HSE06 gives zirconium-site beryllium (BeZr) in monoclinic zirconia (charge -1, spin 1/2, about C1 symmetry, nucleus: Zr with 7 O at 2.03 to 2.29 Å, 4.25 Å from the atom with the most spin) (remark: this charge is never the stable one; the isotropic part lacks core polarization) an axial hyperfine parameter b of ⁹¹Zr (defined by A∥ = a + 2b) of -5.47 MHz. PW6B95-D3(BJ)//ωB97X-D3(BJ) gives the vapor-phase conversion of ReF₆ and SiH₂I₂ into ReF₅I and SiH₂FI by exchange of ligands (remark: not checked against measurements; strong spin-orbit coupling is left out) an enthalpy change of the reaction at 298 K of -49.9 kJ mol⁻¹. r²SCAN predicts that a silicon–beryllium defect pair (SiGa–BeGa) in zinc-blende gallium arsenide (charge 0, Cs symmetry, local vibrational mode: the 6th highest of 6) has a harmonic vibrational frequency of 364 cm-1 and a harmonic frequency with the defect's ²⁸Si replaced by ³⁰Si of 354 cm-1. PBE0-D3(BJ)//ωB97X-D3(BJ) predicts that the vapor-phase conversion of SiBr₄ and SiH₂I₂ into SiBr₃I and SiH₂BrI by exchange of ligands (remark: not checked against measurements) has an activation enthalpy at 298 K relative to the separated reactants on the singlet surface of 154.0 kJ mol⁻¹. rev-vdW-DF2 on r2SCAN+rVV10 geometries predicts that one N2 molecule in amorphous GeSe2 (at one cell's lowest site, centred 3.28 Å from the nearest atom of the undisturbed glass, closest contact N to Se 3.33 Å) (remark: not checked against measurements; a learned potential made the glass) has a ΔE_sol (free gas → dissolved state, negative if exothermic) of -0.13 eV. r2SCAN ΔSCF on r2SCAN+rVV10 geometries predicts that a surface Ta atom (bonded to 5 N, and to C of the adsorbate; 0.6 Å below the adsorbate-free surface's top heavy atom) beside intact adsorbed Pt(MeCp)Me3 on bare cubic TaN(100), distorted (coverage 0.65 per nm²) (remark: its lab check passed, but had no case like this; the thin slab distorts; the surface is metastable, as it has a lower form; partly dissociated, with a bond stretched by over 18%; the slab is probably too thin, so it may be 0.4 eV off) has a Ta 4f7/2 binding energy shift relative to the substrate peak of -0.03 eV, an initial-state contribution to the substrate-referenced tantalum 4f7/2 binding-energy shift of -0.11 eV and a final-state (screening) contribution to the Ta 4f7/2 binding energy shift from the substrate line of 0.08 eV. r²SCAN predicts that S on C's site at the Si core of the Lomer edge dislocation in SiC in F-43m (Burgers vector 1/2⟨110⟩, line along ⟨110⟩, glide plane (001), core structure: 5/7 ring, one defect per 12.3 Å of line) (remark: the crystal between the cell's cores is strongly sheared) has a nearest-neighbour distance of S in the bulk, charge state +2 of 2.18 Å and a q_Löwdin(S), bulk, defect charge +2 of 0.02 e. LDA predicts that wurtzite GaN co-doped with Be (16.7% of cation sites) and Ge (16.7% of cation sites) (fully relaxed, single Ga₃₂Be₈Ge₈N₄₈ SQS) (remark: the same calculation in r2SCAN+rVV10 missed its lab check) has an ion-clamped dielectric constant perpendicular to c of 5.61 and an electronic contribution-only relative permittivity ε∞,33, 3 ∥ c of 5.82. HISS predicts that a dangling bond on a Ga atom bonded to three N, with Br added, near the interface of SiO₂ on the polar orientations of GaN (0.7 Å deep in GaN, interface 1, Ga-face (0001) GaN/SiO₂) (remark: one site in one model; the site was built around H, so may be tight; a lower structure may be missing; the passivant doesn't stay bonded at the defect; the defect moves or rebonds away from this site; not checked against measurements) has a dissociation energy for release of a free Br atom, defect charge q = 0 in both initial and final states of 3.04 eV, a dissociation energy for release of a free Br atom, defect charge q = -1 in both initial and final states of 3.33 eV, a binding energy with respect to free atomic bromine for a mid-gap Fermi level in GaN (positive means favourable) of 1.58 eV and a Br removal energy referenced to the free atom at EF = Ev + Eg of GaN (positive if bound) of 3.04 eV. PBEsol ΔSCF on r2SCAN geometries gives a magnesium–beryllium defect pair (MgC–BeC) in carbon in Fd3̄m, #227 (charge -2, atom: Mg with 1 Be at 1.92 Å and 12 C at 1.92 to 2.60 Å, part of the defect) (remark: such values missed their lab check, which had only other elements; one k-point can split like atoms by about 0.3 eV; the frozen core may make Mg's shifts 10 to 20% too large) a Mg 2p core-level shift with respect to Mg_C in the -2 charge state of 1.20 eV. LC-ωPBE-D3(BJ)/SMD//B3LYP-D4 gives In-N bond breaking by HCl(aq) in InN modeled as an In(OH)₂(H₂O)-NHIn(OH)₂(H₂O) cluster (3 additional explicit water molecules, 1 M preassociated etchant, incoming ligand binds to the metal first) (remark: this method missed its lab check; the change with temperature is unreliable; the metal has fewer neighbors than in many solids, so may react far more easily than its film; the metal may hold too few waters; ωB97M-V's barriers on metals are below measured ones; forms with a further bridge, which can be much lower, were left out) a log10 k (Eyring, per bond, k in s⁻¹, 80 °C, 1 M preassociated etchant) of 3.7. r2SCAN+rVV10 gives Sc/P co-doped tetragonal Hf₀.₅Zr₀.₅O₂ (P42/nmc) with 6.25% Sc and 6.25% P on the cation sites (fully relaxed, single Hf₁₄Zr₁₄Sc₂P₂O₆₄ SQS) (remark: this method missed its lab check; the tetragonal cell is distorted, and is tetragonal only on average; the cell is held, and may deform if free; linear only in small fields) an orientationally averaged static dielectric constant, clamped cell of 37.0, a minimum principal static dielectric constant (clamped, constant strain) of 25.0, an intermediate principal low-frequency dielectric constant at constant strain, ionic plus electronic of 33.6 and a highest principal component of the static clamped-strain permittivity of 52.6. r2SCAN molecular dynamics gives the recoil ejection of AlCl2 from the surface of rearranged form of amorphous Al2O3 with OH, then modified (OH replaced by Cl: 5.4 per nm²) (kick along the outward normal to the group AlCl2 as a whole, which has 2 Al-O bonds to the surface and whose Al lies 1.77 Å below the highest atom, 1.11 nm² cell at 0 K, one trajectory after a recoil of 23.68 eV) (remark: a learned potential made the glass) a largest force drawing AlCl₂ back toward the surface of 4.35 eV/Å, an AlCl₂ displacement along the outward normal at peak force of 0.880 Å, a θ of ejected AlCl₂ (from the normal, on clearing the surface) of 13 °, an in-plane centre-of-mass kinetic energy of the AlCl₂ group as it comes free of 0.50 eV, a rovibrational kinetic energy of AlCl₂ as it clears the surface of 1.45 eV and a slab kinetic energy as AlCl₂ clears the surface of 1.67 eV. r2SCAN+rVV10 predicts that adsorbed CO₂ on clean In₀.₅Ga₀.₅As(110) (molecularly adsorbed at 0.69 per nm²) (remark: this method missed its lab check; the alloy is an ordered stand-in) has an adsorbate binding energy Eb (more negative = stronger binding) of -0.35 eV. r²SCAN gives a regular Si-Si bond with added OH near the interface of SiO2 on Si(001) (model 2) (1.9 angstroms inside the silicon from interface 1) (remark: one site in one model; this method missed its lab check) an oxygen-hydrogen bond length, charge state +1 of 1.028 Å, a harmonic O-H stretching-mode wavenumber (q = +1) of 2544 cm-1 and a harmonic O-D stretching-mode wavenumber in the +1 charge state of 1852 cm-1. PBEsol ΔSCF on r2SCAN geometries gives an N atom (bonded to 6 Ti at 2.11 to 2.27 Å; bonded to the added Ti; in the electrode's outer plane) at Ti on Al's site (2.2 Å into the amorphous Al2O3 from the electrode's outer plane) in a stack of TiN(001)/amorphous Al₂O₃/TiN(001) with an excess of 5.2 O atoms nm⁻² (remark: atoms' shifts narrowly missed their lab check; one small model of the interface; the stack has a lower, rebuilt form) a N 1s BE shift vs. the same atom without the defect of 0.25 eV, an initial-state part of the defect-induced N 1s BE shift (same atom, with vs. without the defect) of 0.30 eV and a screening part of the defect-induced N 1s core-level shift (same atom, with vs. without the defect) of -0.05 eV. r²SCAN gives an O atom (bonded to 1 In, 1 Ga and 1 Zn; 2.12 Å from the defect) at an O vacancy (charge +2; the missing O was bonded to 1 Ga and 2 Zn; nearest metals Zn at 2.1 Å, Ga at 2.1 Å, Zn at 2.9 Å, In at 2.9 Å and Ga at 3.1 Å) in a-InGaZnO₄ (cooling rate 3 K/ps) (remark: such values missed their lab check; a learned potential made the glass; includes a lasting rearrangement of the glass) a nuclear quadrupole coupling constant C_Q of ¹⁷O of 4.27 MHz and a quadrupolar asymmetry of 0.64. r²SCAN gives a Ga atom (bonded to 4 O; 3.43 Å from the defect) at interstitial H (charge -1; as H on metal; nearest metals Ga at 1.5 Å, Zn at 2.3 Å, Ga at 3.1 Å, Ga at 3.2 Å and Ga at 3.2 Å) in a-InGaZnO (In:Ga:Zn = 1:2:1) (remark: such values missed their lab check; a learned potential made the glass; usually not the lowest form at this charge) a gallium-71 quadrupolar coupling C_Q of 14.2 MHz and a quadrupolar asymmetry of 0.56. HSE06 predicts that the F-decorated V_N near the interface between Si₃N₄ and the polar GaN surfaces (depth 5.1 Å in a-Si₃N₄ from interface 1 with the Ga face (0001) of GaN) (remark: one site in one model; includes a wider rearrangement of the stack; this method missed its lab check) has a (+2/0) charge transition level above the VBM of GaN of 3.10 eV. LDA predicts that 1L-NbOCl₂ in the NbOI₂-type phase (at +4% strain along the halogen-bridged axis with the other axis held, in a form with no polar shift, on the polar form's lattice) (remark: not checked against measurements) has a relative energy vs. the polar state of 1.5 meV per 8-atom cell. HSE06 gives a calcium–beryllium defect pair (CaGa–BeGa) in β-gallium oxide (charge -1, spin 1/2, on the Ga site with 4 O at a mean 1.84 Å and the Ga site with 6 O at a mean 2.00 Å, about C1 symmetry, nucleus: Be with 4 O at 1.63 to 1.73 Å, part of the defect, 1.73 Å from the atom with the most spin) a principal ⁹Be hyperfine coupling smallest in magnitude of 0.95 MHz, a ⁹Be hyperfine tensor principal value intermediate in absolute size of 4.75 MHz and a largest in absolute value of the three ⁹Be principal hyperfine couplings of 5.44 MHz. r2SCAN on HSE06 geometries gives a vacancy–yttrium defect pair (VN–YAl) in w-aluminum nitride (charge -2, spin 1/2, about Cs symmetry, nucleus: Al with 3 N at 1.93 to 1.99 Å, 2.84 Å from the atom with the most spin, mean of 2 alike) (remark: the isotropic part lacks core polarization) a ²⁷Al isotropic hyperfine coupling constant of 309 MHz and a ²⁷Al anisotropic hyperfine constant b (A∥ = a + 2b) of 17.1 MHz. binary-encounter-Bethe (BEB) theory on G0W0 levels//ωB97X-D3(BJ) predicts that gaseous ZnH(NH2) (name: amidohydridozinc) (remark: not checked against measurements) has a Maxwellian electron-impact ionization rate coefficient at Te = 2 eV of 2.1e-16 m³/s, a Maxwellian electron-impact ionization rate coefficient at Te = 3 eV of 1.5e-15 m³/s, a Maxwellian electron-impact ionization rate coefficient at Te = 5 eV of 9e-15 m³/s and a Maxwellian electron-impact ionization rate coefficient at Te = 10 eV of 4.4e-14 m³/s. HSE06 on r2SCAN geometries predicts that an O atom (bonded to 1 In, 1 Ga and 1 Zn; to 1 In, 1 Ga and 2 Zn without the defect; 3.95 Å from the defect) at an O vacancy holding one H (charge -1; as H on metal; the missing O was bonded to 2 Ga and 2 Zn; nearest metals Zn at 1.3 Å, Ga at 1.9 Å, Ga at 2.4 Å, Zn at 2.5 Å and Zn at 2.9 Å) in a-InGaZnO (In:Ga:Zn = 1:1:4) (remark: such values missed their lab check; a learned potential made the glass; metals trap two of the electrons, and in HSE06 such forms are almost never as stable as charge +1) has a nuclear quadrupole coupling constant C_Q of ¹⁷O of 5.99 MHz.